DFT results

At the SCAN+rVV10 level, NpSi2 (space group C2/c, No. 15) (biaxially strained by +4.5% in the (001) plane) shows a density of states within about 0.4 eV of the Fermi level of 1.902 states/eV per atom and a largest spin moment on one atom of 4.000 μB.

According to SOGGA, Ir3Ru2NiBa3As6 (space group F222, No. 22) (biaxially strained by -1.2% in the (100) plane) has a density of states within about 0.4 eV of the Fermi level of 0.571 states/eV per atom.

At the LDA level, BiZrSr2O6 (space group P21/c, No. 14) shows a density of states within about 0.4 eV of the Fermi level of 0.209 states/eV per atom.

According to r2SCAN, Ni2Sc7Te2 (space group Imm2, No. 44) (under uniaxial strain of -1.5% in the [100] direction) has a density of states within about 0.4 eV of the Fermi level of 0.822 states/eV per atom, an energy relative to the unstrained cell of 1.546 meV/atom and a uniaxial stress, positive in tension of -1.599 GPa.

At the r2SCAN level, Al8NiCoRh6 (space group I4/mmm, No. 139) shows a density of states within about 0.4 eV of the Fermi level of 0.357 states/eV per atom.

According to HSE12s, CuAuLi8 (space group I41/a) (+1% biaxial strain in the (001) plane) has a density of states within about 0.4 eV of the Fermi level of 0.339 states/eV per atom.

According to HSE06, InCuO (space group R-3m) (remark: doubtful: the average over energy may be far from the value at the Fermi level itself, and can even change the other way) has a density of states within about 0.4 eV of the Fermi level of 0.076 states/eV per atom.

According to r2SCAN, In2Ag6Ni3 (space group C2/m, No. 12) has a density of states within about 0.4 eV of the Fermi level of 0.512 states/eV per atom, a shear modulus (Hill average) of 30.00 GPa, a Young's modulus (Hill average) of 83.13 GPa, a Poisson's ratio (Hill average) of 0.386, a longitudinal speed of sound in a polycrystal of 4.014 km/s and a transverse speed of sound in a polycrystal of 1.733 km/s.